First-principles data

DFT-r2SCAN gives Ru migration by the interstitial mechanism in Ti2AlC in P63/mmc a magnetic moment of Ru in the lowest-energy state of 0.0 Bohr magnetons, a relaxation volume Ω_rel of the lowest-energy state of 8.8 Å^3, a shortest Ru-Al distance in the lowest-energy state of 2.33 Å and a shortest Ru-Ti distance in the lowest-energy state of 2.60 Å.
r2SCAN+rVV10 on rescaled PBEsol geometries gives a foreign Ru atom on the (111) crystal face of cubic copper in Fm-3m (stepped (557) surface, unreconstructed, close-packed {100}-faceted steps, 12.4 Å terraces, atomic Ru adsorbed at fcc terrace sites 7.6 Å apart parallel to the step) a μ(Ru) of 2.4 Bohr magnetons.
DFT-r2SCAN predicts that vacancy-mediated Ru diffusion in hexagonal zirconium in P63/mmc (Zr-site substitutional–vacancy pair, vacancy also on the Zr site) has a local magnetic moment on Ru in the transition state of 0.0 Bohr magnetons, a transition-state relaxation volume of -17.9 Å^3 and a minimum Ru-Zr distance at the transition state of 2.49 Å.